Computed values

aqueous cleavage of the Hf-O bond of Hf(OH)3-OTi(OH)3 (a cluster model of doped or mixed HfO2) by HF with H3O⁺, pathway with the new ligand coordinating to the metal first, 3 additional explicit waters, preformed etchant complex at 1 mol/L | LC-ωPBE-D3(BJ)/SMD//B3LYP-D4 (remark: this method missed its lab check; includes the metal's uptake of water; the metal may hold too few waters; forms with a further bridge, which can be much lower, were left out) | relative Gibbs energy of the pre-reactive complex (25 °C, separated reactants as zero): -93.0 kJ mol⁻¹ | free energy of the Hf–F bond-forming transition state TS1 relative to the isolated reactants at 25 °C: -50.1 kJ mol⁻¹ | ΔG of the first intermediate (bond unbroken, new non-aqua ligand on the metal) vs. separated reactants at 25 °C: -125.3 kJ mol⁻¹ | ΔG(IM2) relative to isolated reactants (bond unbroken, new metal-bound group other than H₂O, T = 25 °C): -81.8 kJ mol⁻¹ | Gibbs free energy change from the separated reactants to the product complex at 25 °C: -93.7 kJ mol⁻¹
Ru(CO)4 adsorbed on Ru/Si-terminated CsCl-type RuSi(110) | rev-vdW-DF2 (remark: this method missed its lab check) | surface binding energy of the adsorbate, E_b (negative if bound): -3.34 eV | formation energy ΔE_f with respect to solid ruthenium and gaseous CH4, H2O and H2: 5.69 eV
wurtzite AlN with Yb on 4.17% of the cation sites, stress-free, one quasi-random Al46Yb2N48 cell, uniform polarization reversal through the layered hexagonal structure | r2SCAN (remark: the same calculation in r2SCAN+rVV10 missed its lab check; real films switch at far lower fields) | E_c,int from the path's maximum slope, forward direction: 30.7 MV/cm | backward intrinsic coercive field (maximum-slope estimate from the switching path): 30.7 MV/cm
perovskite SrTiO3 with 1 Hf for Ti in 4 formula units, (111) film at 0% biaxial strain, space group P1, pseudocubic axes a ≤ b ≤ c | PBEsol on r2SCAN+rVV10 geometries (remark: not checked against measurements; for one orientation of the dopants) | average Born effective charge of Sr along the a axis: 2.51 e | bb component of the Born effective charge tensor averaged over Sr sites: 2.51 e | mean Born effective charge Z*_cc of Sr: 2.60 e | average Born effective charge of Hf along the a axis: 6.38 e | bb component of the Born effective charge tensor averaged over Hf sites: 6.40 e | mean Born effective charge Z*_cc of Hf: 6.50 e
bare α-Al2O3(0001), surface Al atom (bonded to 3 O, and to Cl of the adsorbate; 0.6 Å above the adsorbate-free surface's top heavy atom; one of 2 alike) beside reacted SiH2Cl2 (split into SiH2 (on O) and 2 × Cl (on Al)), coverage 0.73 per nm² | HSE06 ΔSCF on r2SCAN+rVV10 geometries (remark: its lab check passed, but had no case like this; its calibration, in a metal, may not carry over; other products may be lower) | Al 2p3/2 XPS binding energy referred to the vacuum level of the surface before adsorption and calibrated to a single measured peak: 78.39 eV
low-density a-InGaZnO4 (ρ = 5.24 g/cm³), O atom (bonded to 1 Ga and 2 Zn; 3.85 Å from the defect) at interstitial H (charge -1; as a hydroxyl; nearest metals Zn at 2.4 Å, Zn at 2.4 Å, Ga at 2.6 Å, In at 2.9 Å and In at 3.5 Å) | r2SCAN (remark: such values missed their lab check; a learned potential made the glass; it may ionize in a larger cell; metals trap two of the electrons, and in HSE06 such forms are almost never as stable as charge +1) | ¹⁷O NMR quadrupolar coupling parameter C_Q: 5.26 MHz | η (EFG): 0.33
GaP (gallium(III) phosphide), O_P-H_i complex, most stable geometry for each charge state | HSE06 (remark: not checked against measurements) | (2+/0) transition level above the valence band: 0.63 eV | pressure coefficient of the (+2/0) transition level relative to the valence band maximum: -55 meV/GPa | pressure coefficient of the (+2/0) transition level relative to the conduction band, as depth below the CBM: 35 meV/GPa
SiO2 on the (001) surface of Si0.5Ge0.5 constrained in plane to the silicon lattice, Si atom (bonded to 2 O at 1.65 Å, 1 Si at 2.30 Å and 1 Ge at 2.39 Å; 0.6 Å into the amorphous SiO2 from the interface) in a stack | r2SCAN ΔSCF on HSE06 geometries (remark: atoms' shifts narrowly missed their lab check; one small model of the interface; the alloy is an ordered stand-in; the frozen core made Si's shifts 12% too large in test molecules; includes this model's interface dipole) | Si 2p chemical shift from the average binding energy in the bulk-like region of the Si0.5Ge0.5: 1.81 eV
reaction Al(CH3CH(CH2)CH3)2(Cp)* → Al(CH3CH(CH2)CH3)(Cp)* + CH3CH(CH2)CH3* on Al-terminated Al3Ti(110) | RPBE//rev-vdW-DF2 (remark: this method puts whole depositions too far uphill) | ΔE of reaction with adsorbates at infinite separation: -0.37 eV
gaseous IrOCl⁻, doublet, anion of: chlorooxoiridium | ωB97X-D3(BJ) (remark: a ground state's spin is unsure) | zero-point energy correction: 0.088 eV
bare InP(110), O atom (bonded to C, and to In of the surface; accepting an H bond from O) of intact adsorbed acetylacetone (enol), coverage 0.68 per nm² | r2SCAN ΔSCF on r2SCAN+rVV10 geometries (remark: not checked against measurements) | initial-state part of the O 1s shift (relative to O bonded to C in gaseous Hacac): 1.89 eV
polar Pca2₁ phase of ZrO2 with 3.12 cat.% Mg and compensating vacancies on 1.56% of O sites, -1% biaxial strain relative to the polar phase's (111) plane, lowest-energy orientation for this phase, one Zr31MgO63 SQS cell | r2SCAN (remark: not checked against measurements) | calculated VBM–CBM gap (counting any defect levels): 4.1 eV
clean MgO(100), surface O atom (bonded to 4 Mg, and to Zr of the adsorbate; 0.4 Å above the adsorbate-free surface's top heavy atom) beside intact adsorbed Zr(NEtMe)4, areal coverage of 0.71 per square nanometer | r2SCAN+rVV10 | distance from O to its nearest bonded Mg neighbour: 2.15 Å | longest O-Mg bond distance: 2.23 Å | r(O_surf–Zr_ads): 2.28 Å
R-stacked bilayer WS2 halfway between the AbA BcB and AbA CaC stackings, P_⊥ = 0.5 GPa, sites bottom → top, anions uppercase | optB86b-vdW (remark: not checked against measurements; sensitive to the choice of valence shells) | stacking energy (enthalpy) relative to AbA BcB: 17.53 meV per unit cell | d_int (distance between the layers' facing atomic planes): 3.115 Å
the reaction AlFI2* → AlFI* + I* on Al/Co-terminated CoAl(110) | RPBE//rev-vdW-DF2 (remark: this method puts whole depositions too far uphill; an adsorbate has partly split; a bond is so stretched that an adsorbate may be little more than its pieces) | ΔE of reaction with adsorbates at infinite separation: -0.49 eV
monoclinic hafnia, Sn_Hf-V_Hf complex, minimum-energy geometry along the jump path | HSE06 (remark: a rival form or path lies close; not checked against measurements) | lowest principal value of the force dipole tensor at defect charge q = -4, Fermi level at the top of the valence band (positive when it dilates the crystal): 4.9 eV | elastic dipole P_mid (intermediate eigenvalue, positive for outward expansion of the crystal), charge -4, E_F = VBM: 9.2 eV | largest principal elastic dipole component, q = -4, Fermi level referenced to and set at the VBM (positive sign for lattice dilation): 24.1 eV
gaseous RuI2(CO)2⁻, anion of: dicarbonyldiiodoruthenium | ωB97M-V//ωB97X-D3(BJ) | lowest-energy spin multiplicity: 2
orthorhombic Si2N2O (disilicon dinitride oxide) in Cmc21, No. 36, V_N-V_Si complex, charge 0, spin 1/2, about C1 symmetry, nucleus: Si with 1 O at 1.63 Å and 3 N at 1.72 to 1.73 Å, 1.72 Å from the atom with the most spin, mean of 2 alike | HSE06 (remark: the isotropic part lacks core polarization) | ²⁹Si isotropic hf coupling (A_xx + A_yy + A_zz)/3: 31.2 MHz | anisotropic HF interaction constant b for ²⁹Si (defined by A∥ = a + 2b): -0.66 MHz
CH3C(ads) layer on C49-TiSi2(021) (Si-term., a < c < b), 1.36 nm² surface supercell | rev-vdW-DF2 (remark: the surface itself rearranges) | eΦ at an adsorbate coverage of 8.8 per nm²: 3.56 eV | mean Bader charge per adsorbate at 8.8 per nm²: -1.60 e | eΦ at an adsorbate coverage of 11.1 per nm²: 3.24 eV | mean Bader charge per adsorbate at 11.1 per nm²: -1.67 e
a-InGaZnO (In:Ga:Zn = 4:2:3), In atom (neighbours O at 2.02, 2.14, 2.19, 2.26 and 2.29 Å; H at 1.94 Å; nearest metal In at 3.07 Å; 1.94 Å from the defect) at an O vacancy holding two H (charge +2; as one H on metal and a hydroxyl; the missing O was bonded to 3 In and 1 Zn; nearest metals In at 2.0 Å, Zn at 2.1 Å, In at 2.3 Å, In at 2.7 Å and Ga at 3.1 Å) | HSE06 on r2SCAN geometries (remark: such values missed their lab check, which had only other elements; a learned potential made the glass; the sign means little, as η is near 1) | ¹¹⁵In NMR quadrupolar coupling parameter C_Q: 226 MHz | η (EFG): 0.95
an O vacancy near the interface of Hf0.5Zr0.5O2/SiO2 on Si(001), 0.9 Å into the amorphous Hf0.5Zr0.5O2 from interface 3, the second interface of SiO2 with Hf0.5Zr0.5O2, at a site bonded to 1 Si + 2 Zr | HISS (remark: one site in one model; one charge is only metastable; the glass itself may hold the carrier; the same calculation in HSE06 missed its lab check) | (+1/0) charge transition level above the Si VBM: -0.08 eV | (0/-1) charge transition level above the Si VBM: 1.55 eV
Ge on Ga's site with added H near the interface of amorphous Al2O3 on amorphous InGa3Zn2O8, 2.1 Å into the amorphous InGa3Zn2O8 from interface 1 | HSE06 (remark: one site in one model) | net spin magnetic moment in charge state 0: 0.00 μB
clean monoclinic ZrO2(-111) surface, reaction Zr* + CF3COOH(g) → Zr(CF3COO)* + H* (on O) at a top Zr atom (originally bonded to 6 O), surface unit cell of 1.33 nm² | rev-vdW-DF2//r2SCAN+rVV10 (remark: not checked against measurements) | reaction energy of the ligand's uptake: -2.54 eV
cubic yttria, C_O | r2SCAN (remark: the spin is unsure) | number of unpaired electrons in the +4 charge state: 0.0 | number of unpaired electrons in the +3 charge state: 1 | number of unpaired electrons in the +2 charge state: 2 | number of unpaired electrons in the 0 charge state: 2 | number of unpaired electrons in the -1 charge state: 1 | number of unpaired electrons in the -2 charge state: 0.0